the gas-phase dissociative ionization e⁻ + WO2(NH2) → WO(NH2) + O⁺ + 2 e⁻ by r2SCAN-D4//ωB97X-D3(BJ) (remark: not checked against measurements) => thermochemical threshold energy at 0 K 21.38 eV
amorphous phase of In-Ga-Zn-O with 1:3:6 cation stoichiometry, Zn atom (neighbours O at 1.97, 2.03, 2.07, 2.13 and 2.14 Å; nearest metal Ga at 2.79 Å; 3.32 Å from the defect) at interstitial H (charge 0; as H on metal; nearest metals Zn at 1.8 Å, Zn at 2.4 Å, Ga at 2.7 Å, Ga at 2.8 Å and In at 3.3 Å) by r2SCAN (remark: a learned potential made the glass; the structure isn't a minimum in HSE06; the isotropic part lacks core polarization; this form is never the stable one in HSE06) => isotropic ⁶⁷Zn hyperfine coupling -3.3 MHz, principal ⁶⁷Zn hyperfine value (smallest in size) -3.0 MHz, principal ⁶⁷Zn hyperfine value (middle in size) -3.2 MHz, principal ⁶⁷Zn hyperfine value (largest in size) -3.5 MHz